HSE06 run on SrY2O4 [Fd-3m], Y vacancy finished: transition level above valence band (+1/0) = 1.02 eV, transition level below conduction band (+1/0) = 4.26 eV, transition level above valence band (-2/-3) = 1.45 eV, transition level below conduction band (-2/-3) = 3.83 eV
r2SCAN with HSE06 band edges run on InAl3P4 [P-43m], In vacancy (remark: further charges may be stable) finished: transition level above valence band (+3/0) = 0.90 eV, transition level below conduction band (+3/0) = 1.51 eV, transition level above valence band (0/-1) = 0.96 eV, transition level below conduction band (0/-1) = 1.45 eV, transition level above valence band (-2/-3) = 1.83 eV, transition level below conduction band (-2/-3) = 0.58 eV